Simulation summary

Calculations on As on Si's site next to Zn on Si's site in diamond cubic Si (Fd-3m) (charge +1, spin 1, about C3v symmetry, nucleus: Si with 4 Si at 2.35 to 2.36 Å, 5.95 Å from the atom with the most spin, mean of 3 alike) with HSE (remark: the ground state is unsure; probably depends on the cell's size; the isotropic part lacks core polarization) yield an isotropic ²⁹Si hyperfine parameter A_iso of -3.12 MHz and an axial spin-dipolar term b of the ²⁹Si A-tensor (A∥ = a_iso + 2b) of -1.85 MHz.